Calculated properties

[r²SCAN] ordered Hf5Zn0.5Cd0.5 [I4/mmm]: density = 12.61 g/cm³, mean distance to the nearest neighbour = 3.066 Å, lattice constant a = 4.487 Å, lattice constant c = 25.66 Å, mean distance from Zn to its 12 nearest neighbours = 3.059 Å, mean distance from Cd to its 12 nearest neighbours = 3.059 Å
[GGA-PBEsol] GdYBi [I4/mmm]: density = 8.886 g/cm³, mean distance to the nearest neighbour = 3.136 Å, mean distance from Gd to its 8 nearest neighbours = 3.209 Å